Computed values

Formula  Space group  Case  Method  d$_{NN}$(Mg–C) at q = +4 [angstrom]  off-center displacement of Mg (charge state +4) [angstrom]  d$_{NN}$(Mg–C) at q = +3 [angstrom]  off-center displacement of Mg (charge state +3) [angstrom]  d$_{NN}$(Mg–Si) at q = +2 [angstrom]  off-center displacement of Mg (charge state +2) [angstrom]
4H-SiC  P6$_{3}$mc  Mg replacing C (MgC), on the 2a site with 4 Si neighbours at a mean 1.89 Å  DFT-HSE06  2.12  1.05  2.15  1.00  2.28  0.75